{"formula": "TaNbGa6", "sg": "C2/m", "case": "(010) surface, 9.6 Å film", "xc": "GGA-PBE", "work function [eV]": 4.31}
{"formula": "WReSe4", "sg": "Cm", "case": "sheet, 1 layer", "xc": "optB88-vdW", "work function [eV]": 4.46}